Simulation summary

When a surface Ru atom (bonded to 6 Al and 4 Ru, and to Mo of the adsorbate; level with the adsorbate-free surface's top heavy atom) beside reacted MoOCl4 (split into Cl3MoO (on Al and Ru) and Cl (on Al and Ru)) on clean (110) surface of RuAl (adsorbed at an areal density of 1.00/nm²) is calculated with r²SCAN+rVV10 (remark: other products may be lower), the min. Ru-Al bond distance is 2.53 Å, the longest Ru-Al bond distance is 2.77 Å, the shortest Ru-Ru bond distance is 2.69 Å, the longest Ru–Ru bond length is 3.04 Å and the Ru–Mo bond length to the adsorbate is 2.30 Å.